Calculated properties

Zr₄NiGa (space group P4/mcc, No. 124) was studied in PBEsol, where its average DOS within approximately ±0.4 eV of the Fermi level equals 1.225 states/eV per atom, its C11 equals 172.7 GPa, its C12 equals 106.9 GPa, its C13 equals 92.48 GPa, its C33 equals 156.5 GPa and its C44 equals 23.77 GPa.
Within rVV10, an As atom occupying a Te lattice site (site 2 of 2) in NbWSe₃Te (space group P3m1, No. 156) (1 of 6 replaced) is found to have an average DOS within approximately ±0.4 eV of the Fermi level of 0.584 states/eV per atom.
Within PBEsol, a neutral V vacancy in V2Ni13 (space group P-1) (30-atom cell) is found to have an average DOS within approximately ±0.4 eV of the Fermi level of 1.473 states/eV per atom, a spin polarization near the Fermi level of -18.21 %, a net spin magnetic moment per cell of 4.79 μ_B and a highest spin moment of any atom of 0.427 μ_B.
Within PBEsol, a Sb atom occupying a Te lattice site (3-fold site) in LaMnOTe₂ (space group C2/m, No. 12) (1 of 12 replaced) (remark: not the ground state) is found to have an average DOS within approximately ±0.4 eV of the Fermi level of 0.423 states/eV per atom, a net spin magnetic moment per cell of 22.86 μ_B and a highest spin moment of any atom of 3.733 μ_B.
Ru6Ge2Si (space group P-62m) was studied in HISS, where its average DOS within approximately ±0.4 eV of the Fermi level equals 0.764 states/eV per atom.
CoPdAs6 (space group C2/m) was studied in OFR2 (remark: doubtful), where its average DOS within approximately ±0.4 eV of the Fermi level equals 0.401 states/eV per atom.
Within HSEsol, Co₈Li₃ZnGe₄ (space group I4/mmm, No. 139) is found to have an average DOS within approximately ±0.4 eV of the Fermi level of 0.233 states/eV per atom.
Within r2SCAN+SOC, Hf6VBi2 (space group P31m) is found to have an average DOS within approximately ±0.4 eV of the Fermi level of 0.716 states/eV per atom.
SnSi6C4Ge3 (space group Cm) was studied in rSCAN, where its average DOS within approximately ±0.4 eV of the Fermi level equals 0.132 states/eV per atom.
La₂PdSi₃ (space group P6/mmm, No. 191) was studied in MS-B86bl, where its average DOS within approximately ±0.4 eV of the Fermi level equals 0.412 states/eV per atom.
Mg substituting for Ti in Ti2AlC MAX phase (space group P63/mmc) (1 in 16) was studied in HISS, where its average DOS within approximately ±0.4 eV of the Fermi level equals 0.272 states/eV per atom.
Within rev-vdW-DF2, Ag substituting for Rh (next to 8 Cu and 4 Rh) in Rh3Cu4 (space group I4/mmm) (16.7% Ag) is found to have an average DOS within approximately ±0.4 eV of the Fermi level of 0.779 states/eV per atom.
Y6RhTe2 (space group P31m) was studied in PBEsol, where its average DOS within approximately ±0.4 eV of the Fermi level equals 1.013 states/eV per atom.
PtFe₅ (space group P-1, No. 2) was studied in HSE06, where its average DOS within approximately ±0.4 eV of the Fermi level equals 0.335 states/eV per atom, its spin polarization near the Fermi level equals -29.74 % and its highest spin moment of any atom equals 3.206 μ_B.
Within r2SCAN, a neutral Bi vacancy (12-fold site) in Au3Bi5Sb (space group P31m) (27-atom cell) is found to have an average DOS within approximately ±0.4 eV of the Fermi level of 0.463 states/eV per atom.
Within PBEsol, ZrTaIr2Si2 (space group P21/m) is found to have an average DOS within approximately ±0.4 eV of the Fermi level of 0.476 states/eV per atom.